ordered ZnS₀.₂₅Se₀.₇₅ (Pmm2) by rev-vdW-DF2 → formation energy -0.4 eV/atom